Q: What does DFT (r2SCAN) give for Ir<sub>8</sub>W [I4/mmm, No. 139]?
A: The absorptive part of the interband relative permittivity at 3 eV is 25 and the absorptive part of the interband relative permittivity at 5 eV is 8.8.

Q: What does DFT (r2SCAN) give for Cu<sub>2</sub>GaYZn [Imm2, No. 44]?
A: The absorptive part of the interband relative permittivity at 0.5 eV is 60, the absorptive part of the interband relative permittivity at 0.75 eV is 40, the absorptive part of the interband relative permittivity at 1 eV is 31, the absorptive part of the interband relative permittivity at 1.25 eV is 24, the absorptive part of the interband relative permittivity at 1.5 eV is 15 and the absorptive part of the interband relative permittivity at 2 eV is 6.9.

Q: What does DFT (r2SCAN) give for CCl<sub>6</sub>Sc<sub>4</sub> [Pbam, No. 55]?
A: The absorptive part of the interband relative permittivity at 0.5 eV is 3.9, the absorptive part of the interband relative permittivity at 0.75 eV is 1.7, the absorptive part of the interband relative permittivity at 1 eV is 0.94, the absorptive part of the interband relative permittivity at 1.25 eV is 0.44, the absorptive part of the interband relative permittivity at 1.5 eV is 0.42 and the absorptive part of the interband relative permittivity at 2 eV is 5.8.

Task: estimate the DFT (r2SCAN) result for C<sub>2</sub>GaMgV<sub>4</sub> [P-6m2, No. 187].
Answer: absorptive part of the interband relative permittivity at 0.5 eV 68, absorptive part of the interband relative permittivity at 0.75 eV 48, absorptive part of the interband relative permittivity at 1 eV 38, absorptive part of the interband relative permittivity at 1.25 eV 23, absorptive part of the interband relative permittivity at 1.5 eV 17 and absorptive part of the interband relative permittivity at 2 eV 20

Task: estimate the DFT (r2SCAN) result for FeGaMg [P4/nmm, No. 129].
Answer: absorptive part of the interband relative permittivity at 0.5 eV 64, absorptive part of the interband relative permittivity at 0.75 eV 43, absorptive part of the interband relative permittivity at 1 eV 24, absorptive part of the interband relative permittivity at 1.25 eV 22, absorptive part of the interband relative permittivity at 1.5 eV 18 and absorptive part of the interband relative permittivity at 2 eV 15

Task: estimate the DFT (r2SCAN) result for CoMn<sub>6</sub>Rh [P4/mmm, No. 123].
Answer: absorptive part of the interband relative permittivity at 3 eV 17 and absorptive part of the interband relative permittivity at 5 eV 7.8

Task: estimate the r2SCAN+rVV10 result for Ni<sub>5</sub>SbSe<sub>2</sub> [I4/mmm, No. 139].
Answer: absorptive part of the interband relative permittivity at 3 eV 4.9 and absorptive part of the interband relative permittivity at 5 eV 8.4

Task: estimate the DFT (r2SCAN) result for Ga<sub>2</sub>Yb [P6<sub>3</sub>/mmc, No. 194].
Answer: absorptive part of the interband relative permittivity at 0.5 eV 36, absorptive part of the interband relative permittivity at 0.75 eV 34, absorptive part of the interband relative permittivity at 1 eV 33, absorptive part of the interband relative permittivity at 1.25 eV 23, absorptive part of the interband relative permittivity at 1.5 eV 15 and absorptive part of the interband relative permittivity at 2 eV 47